{"formula": "M-phase (P21/c) Hf0.5Zr0.5O2 (100) film with 6 layers of metal ions and vacuum on both sides", "case": "Hf/Zr alternating plane by plane, εxx = εyy = +3%, unpassivated", "xc": "r²SCAN on r²SCAN+rVV10 geometries", "remark": "not checked against measurements", "surface energy per unit area (mean of both faces, relative to the equally strained crystal) [J/m^2]": 1.72, "total energy minus that of the strain-free bulk P21/c structure [meV per cation]": 583.2, "total energy of the uncleaved crystal at matching strain relative to that of undeformed monoclinic bulk (space group P21/c) [meV per cation]": 62.8, "absolute difference in E_vac between the top and bottom surfaces [eV]": 0.00}
{"formula": "Ru(0001), with a quarter layer of O in hcp hollows (2×2)", "case": "C atom (bonded to 2 H, N and C; C-N 1.41 Å, C-C 1.51 Å) of intact adsorbed NEt3, coverage 0.99 per nm²", "xc": "RPBE ΔSCF on r²SCAN+rVV10 geometries", "remark": "not checked against measurements", "core-level C 1s binding-energy shift (relative to C bonded to 2 H, N and C in gaseous NEt3, after adding the adsorbate-free surface's work function) [eV]": -0.82}
{"formula": "reaction Mo(CH2CHCH2)Cp(CO)2* → Mo(CH2CHCH)Cp(CO)2* + H* on Mo(110) precovered with 1.7 CH2CHCH2 per nm²", "case": "supercell area of 1.75 nm²", "xc": "harmonic transition-state theory on RPBE//rev-vdW-DF2", "remark": "an adsorbed state may be short-lived; may be too fast, as any rise to the separated fragments isn't counted", "log10 of the forward rate constant in s⁻¹ at 200 °C": 9.6, "log10 of the forward rate constant in s⁻¹ at 300 °C": 10.3, "log10 of the forward rate constant in s⁻¹ at 400 °C": 10.8}
{"formula": "gas-phase reaction PH2(vinyl) → PH2 + vinyl", "xc": "a collision-limit estimate on r²SCAN-D4//PBE0-D3(BJ)", "remark": "not checked against measurements", "upper bound on log10(k∞/s⁻¹) at 200 °C": -15.8, "upper bound on log10(k∞/s⁻¹) at 300 °C": -9.8, "upper bound on log10(k∞/s⁻¹) at 400 °C": -5.6}
{"formula": "non-polar orthorhombic (Pbcn) HfO2 with Sc on 3.12% of the cation sites and Ta on 3.12% of the cation sites", "case": "stress-free, one quasi-random Hf30ScTaO64 cell", "xc": "r²SCAN+rVV10", "effective coordination number of scandium": 5.9, "average bond length of Sc [angstrom]": 2.106, "effective coordination number of hafnium": 5.8, "average bond length of Hf [angstrom]": 2.080, "effective coordination number of tantalum": 5.8, "average bond length of Ta [angstrom]": 1.988}
{"formula": "vacancy-compensated Sc-doped Pca2₁ Hf0.5Zr0.5O2, Sc on 6.25% of cation sites and vacancies on 1.56% of O sites", "case": "(001) film, biaxial strain ε = -1%, one quasi-random cation arrangement in a Hf15Zr15Sc2O63 cell", "xc": "r²SCAN+rVV10", "effective coordination number of oxygen": 3.4, "average bond length of O [angstrom]": 2.126}
{"formula": "aluminum substituting for indium together with added hydrogen near the amorphous HfO2/amorphous In3GaZn2O8 interface", "case": "a-In3GaZn2O8 side of interface 1, d = 1.5 Å", "xc": "DFT-r2SCAN", "remark": "one site in one model; one charge is only metastable; the glass itself may hold the carrier; the passivant doesn't stay bonded at the defect; includes a wider rearrangement of the stack; its depth differs with its charge; the same calculation in HSE06 missed its lab check", "thermodynamic transition level ε(+3/+1) relative to the valence band maximum of amorphous In3GaZn2O8 [eV]": -0.59}
{"formula": "β-Si3N4(0001) covered with NH2 (6.0 nm⁻²) and NH (6.0 nm⁻²)", "case": "band of the N-H stretch of weakly hydrogen-bonded NH bonded to Hf and Si (one mode per cell) at the reacting site after the step N-H* + Hf(NMe2)4 → N-Hf(NMe2)3* + HNMe2, 1.5 nm² surface cell", "xc": "r²SCAN+rVV10", "remark": "such values missed their lab check in r2SCAN+rVV10; the product may have lower forms", "harmonic vibrational frequency [cm⁻¹]": 3524, "harmonic frequency ω of the deuterated analog (D for H) [cm⁻¹]": 2575}
{"formula": "transition state of the gas-phase oxidative addition Rh(acac)(cod) + SiH4 → RhH(SiH3)(acac)(cod)", "case": "singlet path; acac: acetylacetonate, cod: 1,5-cyclooctadiene", "xc": "ωB97X-D3(BJ)", "Si-H distance (breaking bond) [angstrom]": 1.55, "Mayer bond order for the Si-H bond being cleaved": 0.68, "bond-forming Rh···Si distance [angstrom]": 2.64, "Mayer bond order of the forming Rh-Si bond": 0.38, "bond-forming Rh···H distance [angstrom]": 1.83, "Mayer bond order of the forming Rh-H bond": 0.27}
{"formula": "amorphous InGaZnO4 of low density (4.75 g/cm³)", "case": "Ga atom (bonded to 4 O; 3.76 Å from the defect) at an O vacancy holding two H (charge +2; as one H on metal and a hydroxyl; the missing O was bonded to 1 In and 3 Zn; nearest metals Zn at 1.9 Å, In at 1.9 Å, Zn at 2.0 Å, Zn at 3.1 Å and Zn at 3.2 Å)", "xc": "HSE06 on r²SCAN geometries", "remark": "such values missed their lab check; a learned potential made the glass", "gallium-71 quadrupolar coupling C_Q [MHz]": -8.0}
{"formula": "diamond-cubic Ge", "sg": "Fd-3m, no. 227", "case": "substitutional Sn impurity complexed with H at an interstitial site, total spin moment of 0 μB in the +1 charge state and 1 μB in the 0 charge state, with a metastable structure in the +1 charge state", "xc": "HISS", "remark": "one charge is never the lowest (negative U); the pair isn't bound at some charges; one charge would lose its carrier to a band; such values missed their lab check", "E(q = +1, Req of q = 0) − E(q = +1, Req of q = +1) [eV]": 0.09, "dimensionless Huang–Rhys coupling constant S for the defect relaxing in charge state +1 from its charge 0 geometry": 8.3, "ħΩ (charge +1, +1/0 configuration coordinate) [meV]": 11, "E(q = 0, Req of q = +1) − E(q = 0, Req of q = 0) [eV]": 0.13, "dimensionless Huang–Rhys coupling constant S for the defect relaxing in charge state 0 from its charge +1 geometry": 9.8, "ħΩ (charge 0, +1/0 configuration coordinate) [meV]": 13}
{"formula": "Si(100)-(2×1), with one H on each dimer atom", "case": "etch step (*Ge)(*Si)(*SiH)SiH + HCl(g) → (*Ge)(*SiH)SiHCl + *SiH (HCl breaking the Si-Si back bond; Ge in place of one of the site's Si neighbours), 1.18 nm² cell", "xc": "HSE06-D3(BJ)//r²SCAN+rVV10", "remark": "not checked against measurements; other bonds change too", "E(product) − E(separated reactants) [eV]": -0.23}